Simulation summary

| formula | symmetry | method | result |
|---|---|---|---|
| Am3 O10 U2 | C2/m | r2SCAN+U | n(Am 5f) per atom summed over filled states 6.1; DOS-weighted average of E − E_F over occupied Am 5f states -0.97 eV; n(O 2p) per atom summed over filled states 4.6; DOS-weighted average of E − E_F over occupied O 2p states -3.95 eV |
| C16H10Fe2N2O5S | P-1 | r2SCAN+rVV10 | ⟨V_Bader⟩(N) 11.8 Å^3; ⟨V_Bader⟩(H) 6.3 Å^3; ⟨V_Bader⟩(Fe) 9.3 Å^3; ⟨V_Bader⟩(C) 10.5 Å^3; ⟨V_Bader⟩(O) 19.3 Å^3; ⟨V_Bader⟩(S) 22.7 Å^3 |
| Hf2 Se6 U1 | C2/m | HSE06 hybrid DFT | calculated electronic band gap 1.24 eV |
| Cs3TiBr6 | C2/c | r2SCAN+U+rVV10 | mean atoms-in-molecules (AIM) charge on Cs 0.85 e; mean atoms-in-molecules (AIM) charge on Ti 1.82 e; mean atoms-in-molecules (AIM) charge on Br -0.73 e |